First-principles data

crystal  space group  case  method  crystallographic density Dx [g/cm3]  ⟨dNN⟩ [Å]  lattice parameter along the a axis [Å]  unit-cell edge length b [Å]  c [Å]  lattice angle β of the conventional cell [degrees]
HfTi3Si4  P2_1/m  P21/m ordering, 40% unlike pairs  DFT (r2SCAN)  5.880  2.497  6.612  3.667  10.12  90.52